Q: What does r2SCAN+rVV10 give for an isolated slab with 8 metal-atom layers built from bulk ferroelectric Pca21 ZrO2 in the (101) orientation (polar c axis, 3 O adsorbed as peroxide per 37 Å² cell on each surface) (remark: not checked against measurements; the k-mesh can miss a band edge)?
A: The electron affinity (from the bulk band edge, polarization's positive face) is 2.69 eV and the electron affinity (from the bulk band edge, polarization's negative face) is 4.64 eV.

Task: estimate the one-shot HSE06 on r2SCAN+rVV10 orbitals and geometries result for a vacuum-separated HfO2 (011) slab containing 8 cation layers and constructed from the monoclinic structure (space group P21/c) (H2O uptake: 4 per 37 Å² per face) (remark: not checked against measurements; the lowest empty level may be a vacuum state; some molecules are loosely bound and turn easily; sensitive to the arrangement of H; the k-mesh can miss a band edge).
Answer: electron affinity (mean of both faces) 0.64 eV and theoretical band gap (counting any surface states) 5.35 eV

Task: estimate the one-shot HSE06 on r2SCAN+rVV10 orbitals and geometries result for a substrate-free Hf0.5Zr0.5O2 film 4 cation layers thick, cut parallel to the (110) plane of the non-polar Pbcn crystal (indices defined for lattice constants 5.0, 5.7, 5.2 Å, hafnium and zirconium occupying alternate planes, nothing adsorbed) (remark: not checked against measurements; the k-mesh can miss a band edge).
Answer: electron affinity (from the bulk band edge, mean of both faces) 1.26 eV